Simulation summary

harmonic transition-state theory on RPBE//rev-vdW-DF2 run on decomposition SiH₂I₂* → SiHI₂* + H* over MnP-structured RhSi (011), Si termination, axes b < a < c (remark: it probably has a faster way to split; the saddle is mainly another motion than the bond's breaking) finished: log₁₀(k_−1/s⁻¹), reverse step, per site with θ = 1 for each reacting adsorbate, T = 300 °C = 1.8, log10 of the reaction probability per incident gas molecule at 300 °C = -6.7
r²SCAN run on O-site N dopant in amorphous InGaZnO (In/Ga/Zn = 10/1/1), charge 0, with N bonded to Ga at 1.90 Å, In at 2.06 Å, In at 2.19 Å (remark: a learned potential made the glass) finished: net Bader charge of that nitrogen atom = -1.15 e
HSE06-D3//r2SCAN+rVV10 run on EtSH adsorbed on Si0.5Ge0.5(100)-(2×1), with one Cl on each dimer atom, coverage 0.82 per nm², intact (remark: not checked against measurements; one random arrangement of the alloy) finished: adsorption energy E_ads (negative = exothermic) = -0.27 eV
r2SCAN+rVV10//rev-vdW-DF2 run on H-transfer step from adsorbed CCCHCHO to the Cu(111) surface, CCCHCHO* → CCCHCO* + H* (remark: the same calculation in rev-vdW-DF2 missed its lab check) finished: barrier height from the adsorbed reactant to the transition state = 1.28 eV
r²SCAN run on an O vacancy near the interface of amorphous HfO2 on amorphous Al2O3, 1.0 Å into the amorphous Al2O3 from interface 2, at a site bonded to 2 Al + 1 Hf (remark: one site in one model; not converged with the cell's size; a lower structure may be missing; the same calculation in HSE06 missed its lab check) finished: disproportionation energy U_eff for 2 D^q → D^(q+1) + D^(q−1), q = +1 = -0.70 eV
r²SCAN run on amorphous gallium zinc oxide with an atomic Ga:Zn ratio of 5:1, Ga atom (neighbours O at 1.84, 1.86 and 1.89 Å; nearest metal Ga at 2.96 Å; 1.66 Å from the defect) with the most spin in its sphere at an O vacancy (charge +1; the missing O was bonded to 3 Ga; nearest metals Ga at 1.7 Å, Ga at 1.9 Å, Ga at 2.1 Å, Ga at 2.8 Å and Zn at 3.1 Å) (remark: a learned potential made the glass; this form is never the stable one in HSE06) finished: l = 0 component of the spin population in the atom's PAW augmentation sphere = 0.094 electrons, p component of the local spin magnetization in the PAW sphere = 0.101 electrons, on-site d spin population (PAW sphere) = 0.011 electrons
r2SCAN+rVV10//rev-vdW-DF2 run on CH3CH2CH2 adsorbed on N/Ti-terminated TiN(100) (remark: the same calculation in rev-vdW-DF2 missed its lab check) finished: E_f (vs. CH₄(g), H₂(g)) = 1.83 eV
HSE06 + one-dimensional multiphonon theory run on monoclinic HfO2 (P21/c), interstitial C, net spin 1 μB at charge +3 and 0 μB at charge +2, in a metastable form at charge +2 (remark: one charge is never the lowest (negative U); the host also self-traps holes; the repulsion is overstated; depends on where the coupling is taken; such values missed their lab check badly, and real capture can be far faster) finished: hole trapping cross-section at 300 K, direct multiphonon mechanism, trap charge +2 before capture = 4e-20 cm², hole trapping cross-section at 150 K, direct multiphonon mechanism, trap charge +2 before capture = 8.4e-22 cm², hole trapping cross-section at 450 K, direct multiphonon mechanism, trap charge +2 before capture = 2.5e-19 cm², Cp (300 K, direct multiphonon capture, defect charge q = +2 before capture) = 2.6e-13 cm³/s, Ea(σp) near 300 K, q = +2 before capture = 0.13 eV
HSE run on diamond cubic Si (Fd-3m), Ti on Si's site, charge -1, spin 1/2, about D2d symmetry, nucleus: Si with 4 Si at 2.35 to 2.36 Å, 7.71 Å from the atom with the most spin, mean of 4 alike (remark: sensitive to the k-mesh) finished: Voronoi atomic spin population ρ = -0.001 electrons
RPBE//rev-vdW-DF2 run on reaction TiCpCl3* + H* → TiCpCl2* + HCl* on Al-terminated γ-TiAl(110) (remark: this method puts whole depositions too far uphill; may include the slab's own magnetism) finished: ΔrE for separately adsorbed species = 1.05 eV
r²SCAN run on NiAl (Pm-3m), Cu on Ni's site at the antiphase boundary on (110), with a shift of 1/2[1-11], after sliding sideways from the ideal structure (remark: not checked against measurements) finished: segregation energy at the site closest to the fault plane (negative = bound) = -0.132 eV
r2SCAN+rVV10 run on 4-atom titanium nucleus on the surface of monolayer WS₂, lowest heaped or upright form finished: shortest Ti-Ti distance in the cluster = 2.58 angstrom, min. distance to a surface sulfur atom = 2.28 angstrom, qB(cluster) = 2.57 e, net Hirshfeld spin moment of the cluster = 2.1 μB, adhesion energy of the cluster to the support, without cluster relaxation energy (positive = attractive) = 5.83 eV
ωB97M-V/SMD//B3LYP-D4 run on Ge–Si bond cleavage in GeH₂(SiH₃)-SiH₃ (SiGe cluster model) by HF with HCl in aqueous solution, 3 further explicit waters, etchant at 1 mol/L, its parts already together, direct path with no adduct (remark: this method missed its lab check) finished: ΔEel(separated reactants → reactant complex) = -22.0 kJ/mol, electronic energy of the transition state relative to the separated reactants (Ge-F forms, Ge-Si breaks and 3 H transfers) = 133.0 kJ/mol, electronic energy of the post-reactive complex measured from the reactants at infinite separation = -37.0 kJ/mol
CCSD(T)//ωB97X-D3(BJ) run on dissociative electron capture by gaseous IrF(NH₂) to form the IrF⁻ anion and neutral NH₂ (remark: not checked against measurements; a ground state's spin is unsure) finished: thermodynamic threshold energy at 0 K = 1.93 eV
r2SCAN+rVV10//rev-vdW-DF2 run on the reaction Ru(PhEt)* → Ru(cyclo[C(CH2CH2)CHCHCHCHCH])* + H* on Ru(10-15), PhEt: ethylbenzene (remark: the same calculation in rev-vdW-DF2 missed its lab check) finished: barrier height from the adsorbed reactant to the transition state = 0.46 eV
r²SCAN run on a-InGaZnO₄ cooled at a rate of 3 × 10¹² K/s, Zn atom (bonded to 4 O at 1.87 to 2.04 Å), defect-free, quenched sample 3 (remark: such values missed their lab check; a learned potential made the glass) finished: C_Q (e²qQ/h) of ⁶⁷Zn = -26.3 MHz, η (EFG) = 0.36
r2SCAN+rVV10 run on Mo(110) with 0.9 Br per nm² on its terrace, etch step *MoBr2 + *Br → MoBr3(g) (the Mo is an adatom, and takes Br from the terrace), 1.12 nm² cell (remark: not checked against measurements; other bonds change too) finished: reaction energy to the adsorbed products, before desorption = 0.59 eV
rev-vdW-DF2 run on H-transfer step from adsorbed Rh(C₂H₅)(CO)₂ to the Rh(111) surface, Rh(C₂H₅)(CO)₂* → Rh(C₂H₄)(CO)₂* + H* (remark: further bonds break past the saddle) finished: C-H bond length in the transition state (breaking bond) = 1.67 angstrom, transition-state imaginary-mode wavenumber with immobile slab atoms, sign dropped = 517 cm-1, Bader charge on the adsorbate in the transition state (net) = -0.13 e, ZPE(TS) − ZPE(reactant state) = -0.10 eV
r²SCAN run on amorphous In-Ga-Zn oxide (In:Ga:Zn = 3:1:2), O atom (neighbours Ga at 1.94 Å (which has 6 O), Zn at 1.99 Å (5 O), In at 2.05 Å (3 O), Zn at 2.33 Å (5 O); 3.69 Å from the defect) at an O vacancy (charge +1; the missing O was bonded to 1 In, 2 Ga and 1 Zn; nearest metals In at 1.8 Å, Ga at 2.1 Å, Zn at 2.1 Å, Ga at 2.2 Å and In at 3.8 Å) (remark: a learned potential made the glass; it may ionize in a larger cell; this form is never the stable one in HSE06) finished: l = 0 component of the spin population in the atom's PAW augmentation sphere = 0.003 electrons, p component of the local spin magnetization in the PAW sphere = 0.033 electrons
optB88-vdW//rev-vdW-DF2 run on conversion of Al(CH₃CH(CH₂)CH₃)* + H* to Al* + CH₃CH(CH₃)CH₃* over IrAl(110) (Al/Ir-terminated) (remark: this method puts whole depositions too far uphill) finished: ΔrE for separately adsorbed species = 0.62 eV
ωB97X-D3(BJ) run on gaseous SbH2I, name: dihydridoiodoantimony finished: r(Sb-H) (center to ligand) = 1.701 angstrom, Sb–I interatomic distance = 2.677 angstrom, H-Sb-H bond angle = 91 deg, minimum bond angle θ(H–Sb–I) = 94 deg, max. bond angle H-Sb-I = 95 deg
r²SCAN run on B4 Al₀.₇₅Sc₀.₂₅N with 4.17% cation deficiency and 4.17% nitrogen deficiency in the form of charge-compensating vacancies, stress-free, one quasi-random Al34Sc12N46 cell, uniform polarization reversal through the layered hexagonal structure finished: half the switched polarization along c = 95.6 μC/cm2
HSE06 on r2SCAN geometries run on cubic GaAs (F4̄3m, #216), As knock-on, bonded to 4 Ga, 144-atom cell at 0 K, kicked about 3° off [111], 68° from pointing at a bonded neighbour, on a line that passes 2.1 Å from the Ga atom 4.2 Å ahead, one trajectory after a recoil of 11.9 eV (remark: not checked against measurements) finished: stored energy of the relaxed damage = 6.90 eV
r2SCAN+rVV10 run on non-polar orthorhombic (Pbcn) Hf0.5Zr0.5O2 with Ga on 6.25% of the cation sites and Ta on 6.25% of the cation sites, stress-free, one quasi-random Hf14Zr14Ga2Ta2O64 cell finished: effective coordination number (ECN) of Ta = 5.8, mean bond distance of Ta to its bonded neighbours = 1.983 angstrom, effective coordination number (ECN) of O = 2.9, mean bond distance of O to its bonded neighbours = 2.072 angstrom